Computed values

## low quartz (SiO2), C–Mg complex (C_{O}–Mg_{Si}), charge 0, spin 1, about C1 symmetry, nucleus: O with 1 C at 1.35 Å, 1 Si at 1.69 Å and 1 Mg at 2.13 Å, 1.35 Å from the atom with the most spin
PBEsol on HSE06 geometries results
remark: the ground state is unsure
isotropic hyperfine interaction with the oxygen-17 nucleus: -0.97 MHz
electron–nuclear dipolar coupling constant T for ¹⁷O (A∥ = A_iso + 2T): 8.32 MHz
¹⁷O quadrupolar coupling constant CQ: -8.07 MHz
∫(ρ↑ − ρ↓) dV over the atom's Voronoi cell: 0.193 electrons

## monoclinic HfO2 (P21/c), Sn on Hf's site next to a vacancy of O, charge -1, spin 1/2, on the O site with 3 Hf at a mean 2.08 Å, about C1 symmetry, nucleus: O with 3 Hf at 2.08 to 2.14 Å, 2.89 Å from the atom with the most spin
DD-PBE0 on HSE06 geometries results
isotropic hyperfine interaction with the oxygen-17 nucleus: -18.1 MHz
electron–nuclear dipolar coupling constant T for ¹⁷O (A∥ = A_iso + 2T): -2.41 MHz
¹⁷O quadrupolar coupling constant CQ: 2.00 MHz
∫(ρ↑ − ρ↓) dV over the atom's Voronoi cell: 0.031 electrons